Computed values

CuZnS4 (P21/c)
functional: PET-OMat-S (machine-learned potential)
remark: without LO-TO splitting
maximum zone-center phonon frequency (no LO-TO splitting): 493 cm-1